DFT results

hydroxylated m-ZrO2(-111) slab with 4.5 bridge-bonded OH per nm² of surface, surface Zr atom (bonded to 6 O, and to N of the adsorbate; 1.3 Å below the adsorbate-free surface's top heavy atom) beside the adsorbed product of the step O-H* + O-Hf(NMe2)3* → (O)2Hf(NMe2)2* + HNMe2 (earlier: Hf(NMe2)4 binds at O-H and loses NMe2 as HNMe2), θ = 0.75 nm⁻² / PBEsol ΔSCF on r2SCAN+rVV10 geometries (remark: its lab check passed, but had no case like this; its calibration, in a metal, may not carry over; the product may have lower forms; less sure for a transition metal in a compound) / binding energy Eb of the zirconium 3d5/2 level with respect to the vacuum level of the surface without adsorbates (calibrated to one measured line) 185.67 eV